First-principles data

[transition-state theory on optB88-vdW//r2SCAN+rVV10] Cu (111), bare, reaction [C5HF6O2]* + HfCp(NMe2)3 → NMe2* + [C5HF6O2]Hf(C5H5)(NMe2)2* (HfCp(NMe2)3 = (cyclopentadienyl)tris(dimethylamido)hafnium) at a full inhibitor layer of hexafluoroacetylacetone (enol) (bound by Hhfac → C5HO2F6* + ½ H2; 2.7 per nm²), 1.48 nm² surface unit cell, gas-phase pressure of 10 Pa (remark: not checked against measurements; from a constrained structure, not a true saddle; the final products' energy is unknown; with estimated vibrations): log10 of the net rate per site in s⁻¹, ignoring competing reactions (150 °C) = -16.5, log10 of the net rate per site in s⁻¹, ignoring competing reactions (250 °C) = -13.8, log10 of the net rate per site in s⁻¹, ignoring competing reactions (350 °C) = -12.0
[transition-state theory on rev-vdW-DF2//r2SCAN+rVV10] bare C54-TiSi₂(001) slab, reaction HfCl4 → HfCl3* + Cl* at a full inhibitor layer of 3-hexyne (bound by hexyne → C6H9* + H*; 2.6 per nm²), less one molecule per cell,, 1.57 nm² surface unit cell, gas-phase pressure of 10 Pa (remark: not checked against measurements; from a constrained structure, not a true saddle; the product can fall back, so it assumes a further step that takes 1 s; the slab has a lower form; with estimated vibrations): log10 of the net rate per site in s⁻¹, ignoring competing reactions (150 °C) = -6.1, log10 of the net rate per site in s⁻¹, ignoring competing reactions (250 °C) = -4.9, log10 of the net rate per site in s⁻¹, ignoring competing reactions (350 °C) = -4.1
[transition-state theory on HSE06-D3(BJ)//r2SCAN+rVV10] amorphous HfO2 with 6.7 OH per nm², reaction [CH3S]* + HfCp(NMe2)3 → NMe2* + [CH3S]Hf(C5H5)(NMe2)2 (HfCp(NMe2)3 = (cyclopentadienyl)tris(dimethylamido)hafnium) at a full inhibitor layer of methanethiol (bound by MeSH + OH* → CH3S* + H2O; 3.3 per nm²), 1.19 nm² cell, gas at 10 Pa (remark: not checked against measurements; from a constrained structure, not a true saddle; one patch of a glass that a learned potential made; the true top may be higher; with estimated vibrations): log10 of the net rate per site in s⁻¹, ignoring competing reactions (150 °C) = -2.0, log10 of the net rate per site in s⁻¹, ignoring competing reactions (250 °C) = -3.0, log10 of the net rate per site in s⁻¹, ignoring competing reactions (350 °C) = -3.7
[transition-state theory on optB88-vdW//r2SCAN+rVV10] Ru (0001), bare, reaction Hf(OtBu)4 → Hf(OtBu)3* + OtBu* (Hf(OtBu)4 = tetrakis(tert-butoxo)hafnium) at a full inhibitor layer of 3-hexyne (bound by hexyne → C6H9* + ½ H2; 3.2 per nm²), 1.57 nm² surface unit cell, gas-phase pressure of 10 Pa (remark: not checked against measurements; from a constrained structure, not a true saddle; the final products' energy is unknown; the inhibitors move aside, over an unknown barrier; with estimated vibrations): log10 of the net rate per site in s⁻¹, ignoring competing reactions (150 °C) = -54.7, log10 of the net rate per site in s⁻¹, ignoring competing reactions (250 °C) = -45.3, log10 of the net rate per site in s⁻¹, ignoring competing reactions (350 °C) = -38.8
[transition-state theory on optB88-vdW//r2SCAN+rVV10] methylated amorphous SiO2 (a model of SiOCH), with 2.8 Si-CH3 and 1.4 OH per nm², reaction O-H* + SiMe3(NEt2) → O-SiMe3* + HNEt2 (SiMe3(NEt2) = (diethylamino)trimethylsilane), 1.45 nm² cell, gas at 10 Pa (remark: r2SCAN+rVV10 missed its lab check on sticking probabilities; one patch of a glass that a learned potential made; the slab may have a lower form): log10 of the net rate per site in s⁻¹, ignoring competing reactions (150 °C) = 2.7, log10 of the net rate per site in s⁻¹, ignoring competing reactions (250 °C) = 1.6, log10 of the net rate per site in s⁻¹, ignoring competing reactions (350 °C) = 0.9, log10 of the net rate per site in s⁻¹, ignoring competing reactions (450 °C) = 0.3
[transition-state theory on optB88-vdW//r2SCAN+rVV10] a-Si₃N₄ with 4.3 NH₂/nm² and 4.3 NH/nm², reaction [C5H9O2]* + MoO2Cl2 → Cl* + [C5H9O2]MoO2Cl at a full inhibitor layer of pivalic acid (bound by tBuCOOH + NH2* → C5H9O2* + NH3; 3.4 per nm²), less one molecule per cell,, 1.16 nm² surface unit cell, gas-phase pressure of 10 Pa (remark: not checked against measurements; from a constrained structure, not a true saddle; its edge-sharing tetrahedra may be unusually reactive; one patch of a glass that a learned potential made; the slab has a lower form; with estimated vibrations): log10 of the net rate per site in s⁻¹, ignoring competing reactions (250 °C) = -4.6, log10 of the net rate per site in s⁻¹, ignoring competing reactions (400 °C) = -4.0, log10 of the net rate per site in s⁻¹, ignoring competing reactions (550 °C) = -3.6
[transition-state theory on rev-vdW-DF2//r2SCAN+rVV10] Cu₂O(100) with a bridging OH density of 5.6 nm⁻², as a model of the native oxide on Cu, reaction Ru(tmm)(CO)3 → Ru(tmm)(CO)2* + CO (Ru(tmm)(CO)3 = tricarbonyl(trimethylenemethane)ruthenium) at a full inhibitor layer of aniline (bound by aniline + OH* → C6H6N* + H2O; 4.2 per nm²), less one molecule per cell,, 1.43 nm² surface unit cell, gas-phase pressure of 10 Pa (remark: not checked against measurements; from a constrained structure, not a true saddle; with estimated vibrations): log10 of the net rate per site in s⁻¹, ignoring competing reactions (150 °C) = -18.9, log10 of the net rate per site in s⁻¹, ignoring competing reactions (250 °C) = -15.6, log10 of the net rate per site in s⁻¹, ignoring competing reactions (350 °C) = -13.3
[transition-state theory on rev-vdW-DF2//r2SCAN+rVV10] hydroxylated m-ZrO₂(1̄11) with 4.5 × 10¹⁴ bridging OH/cm², reaction C2H3O2* + H2O → AcOH + OH* at a full inhibitor layer of acetic acid (bound by AcOH + OH* → C2H3O2* + H2O; 4.5 per nm²), 1.33 nm² surface unit cell, gas-phase pressure of 10 Pa (remark: r2SCAN+rVV10 missed its lab check on layers' densities and losses; a higher saddle may lie on the way; the loss may only thin the layer; the saddle may be that of another motion): log10 of the net rate per site in s⁻¹, ignoring competing reactions (150 °C) = -5.3, log10 of the net rate per site in s⁻¹, ignoring competing reactions (250 °C) = -3.0, log10 of the net rate per site in s⁻¹, ignoring competing reactions (350 °C) = -2.1, log10 of the net rate per site in s⁻¹, ignoring competing reactions (450 °C) = -1.7
[transition-state theory on rev-vdW-DF2//r2SCAN+rVV10] Mo(110) + (2×1)-O(3-fold hollow) at θ = 1/2, reaction Hf(NMe2)4 → Hf(NMe2)3* + NMe2* (Hf(NMe2)4 = tetrakis(dimethylamido)hafnium), 1.12 nm² surface unit cell, gas-phase pressure of 10 Pa (remark: this method missed its lab check on sticking probabilities; from a constrained structure, not a true saddle; the adsorbed molecule has a nearly broken bond; with estimated vibrations): log10 of the net rate per site in s⁻¹, ignoring competing reactions (150 °C) = -24.7, log10 of the net rate per site in s⁻¹, ignoring competing reactions (250 °C) = -17.5, log10 of the net rate per site in s⁻¹, ignoring competing reactions (350 °C) = -12.7, log10 of the net rate per site in s⁻¹, ignoring competing reactions (450 °C) = -10.8
[transition-state theory on r2SCAN+rVV10] bare W(110), reaction Hf(NMe2)4 → C8H23HfN4* + H* (by C-H scission; Hf(NMe2)4 = tetrakis(dimethylamido)hafnium) at a full inhibitor layer of diethyl sulfide (bound by Et2S → C2H5S* + C2H5*; 2.7 per nm²), 1.48 nm² cell, gas at 10 Pa (remark: not checked against measurements; assumes that the H is carried off; the inhibitors move aside, over an unknown barrier; with estimated vibrations): log10 of the net rate per site in s⁻¹, ignoring competing reactions (150 °C) = -13.5, log10 of the net rate per site in s⁻¹, ignoring competing reactions (250 °C) = -12.2, log10 of the net rate per site in s⁻¹, ignoring competing reactions (350 °C) = -11.3
[transition-state theory on rev-vdW-DF2//r2SCAN+rVV10] TiN(100) (clean surface), reaction [C4H9S]* + WF6 → F* + [C4H9S]WF5 at a full inhibitor layer of butanethiol (bound by BuSH → C4H9S* + ½ H2; 5.6 per nm²), 1.78 nm² surface unit cell, gas-phase pressure of 10 Pa (remark: not checked against measurements; from a constrained structure, not a true saddle; in the adsorbed product the ligand only bridges to the surface; its electronic state is in doubt; other bonds change too; the constraint may raise the top; the reference layer relaxed to a lower form; the top may be a constrained point on the way into the layer; with estimated vibrations): log10 of the net rate per site in s⁻¹, ignoring competing reactions (250 °C) = -17.1, log10 of the net rate per site in s⁻¹, ignoring competing reactions (400 °C) = -13.5, log10 of the net rate per site in s⁻¹, ignoring competing reactions (550 °C) = -11.1
[transition-state theory on HSE06-D3(BJ)//r2SCAN+rVV10] Si(100)-(2×1) with H-Si-Si-H surface dimers (one H per dimer atom), reaction Hacac → acac* + H* (by O-H scission, opening one of the surface's Si-Si bonds; Hacac = acetylacetone (enol)), 1.18 nm² surface unit cell, gas-phase pressure of 10 Pa (remark: r2SCAN+rVV10 missed its lab check on sticking probabilities; the product can fall back, so it assumes a further step that takes 1 s; the saddle may be that of another motion; with estimated vibrations): log10 of the net rate per site in s⁻¹, ignoring competing reactions (150 °C) = -12.4, log10 of the net rate per site in s⁻¹, ignoring competing reactions (250 °C) = -10.2, log10 of the net rate per site in s⁻¹, ignoring competing reactions (350 °C) = -10.1, log10 of the net rate per site in s⁻¹, ignoring competing reactions (450 °C) = -10.6
[transition-state theory on rev-vdW-DF2//r2SCAN+rVV10] OH-terminated amorphous Al₂O₃ (7.2 OH nm⁻²), reaction O-[C3H9Si]* + MoCp2H2 → O-MoH(C5H5)2* + [C3H9Si]H (MoCp2H2 = bis(cyclopentadienyl)dihydridomolybdenum) at a full inhibitor layer of (dimethylamino)trimethylsilane (bound by SiMe3(NMe2) + H* → SiC3H9* + C2H7N; 2.7 per nm²), 1.11 nm² surface unit cell, gas-phase pressure of 10 Pa (remark: not checked against measurements; from a constrained structure, not a true saddle; one patch of a glass that a learned potential made; the slab has a lower form; with estimated vibrations): log10 of the net rate per site in s⁻¹, ignoring competing reactions (150 °C) = -36.5, log10 of the net rate per site in s⁻¹, ignoring competing reactions (250 °C) = -29.7, log10 of the net rate per site in s⁻¹, ignoring competing reactions (350 °C) = -25.0
[transition-state theory on rev-vdW-DF2//r2SCAN+rVV10] amorphous Si₂N₂O with surface coverages of 1.7 nm⁻² for NH₂, 3.4 nm⁻² for OH and 3.4 nm⁻² for NH, reaction O-H* + SiHCl3 → O-SiHCl2* + HCl, 1.18 nm² surface unit cell, gas-phase pressure of 10 Pa (remark: this method missed its lab check on sticking probabilities; includes a surface proton's move; its edge-sharing tetrahedra may be unusually reactive; one patch of a glass that a learned potential made; the adsorbed by-product has given its proton to another atom; the slab has a lower form): log10 of the net rate per site in s⁻¹, ignoring competing reactions (150 °C) = 0.6, log10 of the net rate per site in s⁻¹, ignoring competing reactions (250 °C) = 0.1, log10 of the net rate per site in s⁻¹, ignoring competing reactions (350 °C) = -0.1, log10 of the net rate per site in s⁻¹, ignoring competing reactions (450 °C) = -0.3
[transition-state theory on rev-vdW-DF2//r2SCAN+rVV10] amorphous MoO3 with 4.1 OH per nm² (a model of molybdenum's native oxide), carrying the product of O-H* + MoO2Cl2 → O-MoO2Cl* + HCl, reaction MoO2Cl* + H2 → MoHO2* + HCl, 1.46 nm² cell, gas at 10 Pa (remark: not checked against measurements; an approximate top, which may be no true saddle; one patch of a glass that a learned potential made; the precursor's own reaction is doubtful; with estimated vibrations): log10 of the net rate per site in s⁻¹, ignoring competing reactions (150 °C) = -12.3, log10 of the net rate per site in s⁻¹, ignoring competing reactions (250 °C) = -9.4, log10 of the net rate per site in s⁻¹, ignoring competing reactions (350 °C) = -7.4, log10 of the net rate per site in s⁻¹, ignoring competing reactions (450 °C) = -6.0
[transition-state theory on rev-vdW-DF2//r2SCAN+rVV10] Co (0001), bare, reaction [C5H7O2]* + HfCl4 → Cl* + [C5H7O2]HfCl3* at a full inhibitor layer of acetylacetone (enol) (bound by Hacac → C5H7O2* + ½ H2; 2.7 per nm²), less one molecule per cell,, 1.47 nm² surface unit cell, gas-phase pressure of 10 Pa (remark: not checked against measurements; a higher saddle may lie on the way; from a constrained structure, not a true saddle; the product can fall back, so it assumes a further step that takes 1 s; with estimated vibrations): log10 of the net rate per site in s⁻¹, ignoring competing reactions (150 °C) = -1.2, log10 of the net rate per site in s⁻¹, ignoring competing reactions (250 °C) = -0.8, log10 of the net rate per site in s⁻¹, ignoring competing reactions (350 °C) = -0.5
[transition-state theory on ωB97M-V//r2SCAN+rVV10] amorphous Ta₂O₅ with an OH density of 4.7 per nm², holding the product of O-H* + MoF₆ → O-MoF₅* + HF, reaction MoF5* + H2 → MoHF4* + HF, 1.27 nm² surface unit cell, gas-phase pressure of 10 Pa (remark: not checked against measurements; a lower path may exist; one patch of a glass that a learned potential made; the precursor's own reaction is doubtful; the slab has a lower form): log10 of the net rate per site in s⁻¹, ignoring competing reactions (150 °C) = -15.2, log10 of the net rate per site in s⁻¹, ignoring competing reactions (250 °C) = -11.9, log10 of the net rate per site in s⁻¹, ignoring competing reactions (350 °C) = -9.7, log10 of the net rate per site in s⁻¹, ignoring competing reactions (450 °C) = -8.1